PBEsol ΔSCF on r2SCAN+rVV10 geometries run on pristine (010) facet of Pnma NiSi (smallest lattice constant b), surface Ni atom (bonded to 4 Si, and to C and Co of the adsorbate; level with the adsorbate-free surface's top heavy atom) beside intact adsorbed CoCp(CO)2, coverage = 0.89/nm2 (remark: its lab check passed, but had no case like this; the thin slab distorts; the surface is metastable, as it has a lower form; partly dissociated, with a bond stretched by over 18%; its calibration, in a metal, may not carry over; a bond of the surface opens) finished: Ni 2p3/2 core-electron binding energy (CEBE) from EF on a scale anchored to one measured line = 853.46 eV
r2SCAN ΔSCF on r2SCAN+rVV10 geometries run on pristine NiAl (110) facet, surface Ni atom (bonded to 6 Al and 4 Ni, and to Cl of the adsorbate; 0.2 Å below the adsorbate-free surface's top heavy atom; one of 3 alike) beside reacted WCl6 (split into Cl4W (on Al and Ni) and 2 × Cl (on Al and Ni)), coverage = 1.08/nm2 (remark: its lab check passed, but had no case like this; other products may be lower) finished: Ni 2p3/2 core-electron binding energy (CEBE) from EF on a scale anchored to one measured line = 852.55 eV, Ni 2p3/2 relative binding energy (substrate line set to zero) = -0.32 eV, Ni 2p3/2 XPS shift due to initial-state effects, measured from the substrate's own peak = -0.37 eV, ΔBE_final(Ni 2p3/2) vs. substrate peak = 0.05 eV